Calculated properties

| crystal | space group | method | result | expt. |
|---|---|---|---|---|
| Rb2ZnNiCl6 | P-3m1 | MACE-MPA-0+D3(BJ) (machine-learned potential) | Hill-averaged shear modulus GH 7.83 GPa; polycrystalline Young's modulus (Hill) 20.78 GPa; highest zone-center phonon frequency of the computed cell 264.2 cm^-1; energy of mixing ΔE_mix (reference states: RbNiCl3 and RbZnCl3, both in space group P63/mmc) -3.130 meV/atom; isotropic Poisson ratio (VRH) 0.326 | - |
| ordered Al0.25Ga0.75P | P-43m | GFN1-xTB (tight binding) | Hill-averaged shear modulus GH 38.13 GPa; polycrystalline Young's modulus (Hill) 96.71 GPa; highest zone-center phonon frequency of the computed cell 361.9 cm^-1; energy of mixing ΔE_mix (reference states: GaP and AlP, both in space group F-43m) -34.49 meV/atom; isotropic Poisson ratio (VRH) 0.268; hardness (Vickers, empirical estimate) 5.757 GPa | - |
| AuCu3 | P-6m2 | MACE-MPA-0 (machine-learned potential) | Hill-averaged shear modulus GH 37.73 GPa; polycrystalline Young's modulus (Hill) 103.2 GPa; single-crystal elastic constant C11 191.3 GPa; single-crystal elastic constant C12 120.3 GPa; single-crystal elastic constant C13 87.45 GPa; single-crystal elastic constant C33 193.3 GPa | AuCu3 (fcc, Fm-3m): Young's modulus = 114.74 GPa (polycrystal) |